DFT results

low quartz (silica), F(O)–Hᵢ, total magnetic moment 0 μB for q = +2 and 1 μB for q = +1, metastable configuration at q = +1 by DFT-HSE06 (remark: one charge is never the lowest (negative U); the pair isn't bound at some charges; one vibration describes it poorly; such values missed their lab check) → dimensionless Huang–Rhys coupling constant S for the defect relaxing in charge state +2 from its charge +1 geometry 81, energy of the effective phonon mode at charge +2, 1D configuration coordinate for the +2/+1 transition 33 meV, energy of the effective phonon mode at charge +1, 1D configuration coordinate for the +2/+1 transition 18 meV